Computed values

- diamond cubic Si, germanium interstitial (Ge_i), charge +1, spin 1/2, about C3v symmetry, nucleus: Si with 4 Si at 2.35 to 2.36 Å, 5.76 Å from the atom with the most spin, mean of 3 alike: HSE06 hybrid DFT (remark: this charge is never the stable one; probably depends on the cell's size; the isotropic part lacks core polarization) weakest principal silicon-29 hyperfine coupling -25.5 MHz, ²⁹Si hyperfine parameter A_2 (principal values ordered by magnitude) -25.6 MHz, ²⁹Si A-tensor eigenvalue of greatest magnitude -25.9 MHz